First-principles data

## first TS on the Si–O cleavage pathway for attack of HF together with H₃O⁺ on the SiO₂ model cluster SiF₃-OSi(OH)₃ in water, 3 further explicit waters, etchant at 1 mol/L, its parts already together, associative path; at this point: Si-F forms
B3LYP-D4/C-PCM results
Si-O distance (bond to the leaving group): 1.586 Å
magnitude of the imaginary frequency: 52 cm-1
Si-F distance (forming bond): 2.480 Å
angle between the forming bond and the bond to the leaving group: 80 degrees

## single Ti atom adsorbed on a suspended 2H-MoSe₂ monolayer
hybrid DFT (HSE06) results
most stable charge with Fermi level in mid gap: 0.00 e
highest stable charge: 2 e
lowest stable charge: 0.00 e

## gaseous InMe3(NHMe2), name: (dimethylamine)trimethylindium
PBE0-D3(BJ)//ωB97X-D3(BJ) results
remark: not checked against measurements; the ion is at best metastable; a dipole-bound anion wouldn't show in this basis
adiabatic electron affinity (the anion is in loosely held pieces): -0.27 eV

## 4H-SiC, complex formed by C on the Si site and substitutional F on the C site, ground-state structure at each charge state q
DFT (r2SCAN) results
remark: not checked against measurements
transition level above valence band (+1/0): 1.66 eV
pressure coefficient of the transition level's height above the valence band (+1/0): 2 meV/GPa
pressure coefficient of the transition level's depth below the conduction band (+1/0): 0 meV/GPa

## pristine Cu(111), reaction PhPO3H2 → C6H6O3P* + H* (by O-H scission; PhPO3H2 = phenylphosphonic acid), supercell area 0.88 nm², p_gas = 10 Pa
transition-state theory on optB88-vdW//r²SCAN+rVV10 results
remark: r2SCAN+rVV10 missed its lab check on sticking probabilities
Arrhenius activation energy of the reaction from the adsorbed state (250 °C): 0.44 eV
log10 of the rate constant of the reaction from the adsorbed state in s⁻¹ (250 °C): 8.8
log10 of the reverse rate constant in s⁻¹ (250 °C): 5.6
log10 of the reaction probability per collision (250 °C): 0.0

## 180° ferroelectric domain wall lying in the (10-10) plane of wurtzite Al₀.₉₁₇Sc₀.₀₈₃N, IDB* boundary (zigzag), random-alloy model with 216 sites, one configuration only
r²SCAN+rVV10 results
lattice constant a (of a single domain): 3.141 Å
lattice constant c (of a single domain): 4.993 Å

## amorphous oxide with a metal composition of In:Ga:Zn = 2:2:1, O atom (bonded to 2 In and 1 Ga at 1.97 to 2.21 Å), pristine structure from quench run 5
HSE06 on r²SCAN geometries results
remark: such values missed their lab check; a learned potential made the glass
quadrupole coupling C_Q of ¹⁷O: 1.38 MHz

## cubic AlRu [#221], under (123)[-1-11] shear, all other stress components relaxed
DFT (PBEsol) results
remark: not checked against measurements; in r2SCAN an instability sets in before the peak
engineering shear strain at the peak stress: 22.5 %

## tetragonal (P42/nmc) ZrO2 with Si on 6.25% of the cation sites, clamped to the polar phase's (111) plane at +1% biaxial strain, in its own lowest orientation, one quasi-random Zr30Si2O64 cell
HSE06 on r²SCAN+rVV10 geometries results
remark: not checked against measurements; the polar phase is strongly distorted; the tetragonal cell is distorted, and is tetragonal only on average
highest filled level relative to the polar Pca21 film's (aligned at the anions): -0.15 eV
lowest empty level relative to the polar Pca21 film's (aligned at the anions): 0.18 eV

## triclinic Lu₄B₃C₄ [#2], r2SCAN-optimized geometry with lattice parameters a < b < c
LAK results
product ρλ of resistivity and mean free path (constant mean free path, from the conductivity's mean over directions): 25.6 ×10⁻¹⁶ Ω m²

## gaseous RuH2Cl2, name: dichlorodihydridoruthenium
ωB97X-D3(BJ) results
Hirshfeld charge on the Ru atom: 0.43 e
Hirshfeld charge on each H atom: -0.02 e
Hirshfeld charge on each Cl atom: -0.20 e
Hirshfeld spin population on the Ru atom: 1.54
Hirshfeld spin population on each H atom: -0.02
Hirshfeld spin population on each Cl atom: 0.24

## HfI₄/m-WO₃(001) (clean surface), coverage 0.92 × 10¹⁴ cm⁻², molecular state
ωB97M-V//r²SCAN+rVV10 results
remark: not checked against measurements
adsorption energy (negative if bound): -1.80 eV